| Formula | Symmetry | Case | Functional | Result |
|---|---|---|---|---|
| HfO2 | - | recoiling O atom, monoclinic baddeleyite structure, axes a < b < c, β = 99°, bonded to 4 Hf, 192-atom cell at 0 K, kicked along [-0.2 -0.29 -1], 33° from pointing at a bonded neighbour, on a line that passes 0.9 Å from the O atom 2.5 Å ahead | r2SCAN molecular dynamics | max. PKA displacement (E_PKA = 11.9 eV) 1.19 Å; max. PKA displacement (E_PKA = 17.2 eV) 1.62 Å; max. PKA displacement (E_PKA = 20.6 eV) 1.98 Å; max. PKA displacement (E_PKA = 24.8 eV) 3.03 Å; max. PKA displacement (E_PKA = 29.7 eV) 4.48 Å; max. PKA displacement (E_PKA = 35.7 eV) 4.76 Å |
| GaP | F-43m | P recoil, 144-atom simulation box at 0 K, 4 bonded Ga neighbours, impulse along [-0.08 -1 -0.75] at 33° to the direction towards one of them, P atom 3.8 Å forward along the recoil axis and 0.6 Å off it | r2SCAN molecular dynamics | max. PKA displacement (E_PKA = 20.6 eV) 6.00 Å |
| WSe2 | - | W recoil, 2H, struck atom bonded to 6 Se, 150-atom supercell, T = 0 K, r2SCAN+rVV10 lattice, kick direction near 3° off [-1010], 38° from pointing at a bonded neighbour, straight-line path 1.6 Å from the W atom 2.9 Å in front | r2SCAN molecular dynamics | max. PKA displacement (E_PKA = 6.91 eV) 0.84 Å; max. PKA displacement (E_PKA = 11.9 eV) 1.19 Å; max. PKA displacement (E_PKA = 17.2 eV) 1.43 Å; max. PKA displacement (E_PKA = 20.6 eV) 1.55 Å; max. PKA displacement (E_PKA = 24.8 eV) 1.71 Å; max. PKA displacement (E_PKA = 29.7 eV) 2.71 Å |